DFT results

## orthorhombic ULaKS₄ (space group Imma, No. 74)
r²SCAN+rVV10 results
ΔEf: -1.96 eV/atom